First-principles data

compound; symmetry; case; method; shortest B–In bond length, q = 0 [angstrom]; off-center displacement of B (charge state 0) [angstrom]; shortest B–In bond length, q = -1 [angstrom]; off-center displacement of B (charge state -1) [angstrom]; shortest B–In bond length, q = -2 [angstrom]; off-center displacement of B (charge state -2) [angstrom]
AsIn4P3; P-43m, no. 215; B_P, an ordered alloy; DD-RSH-CAM; 2.34; 0.01; 2.29; 0.02; 2.25; 0.01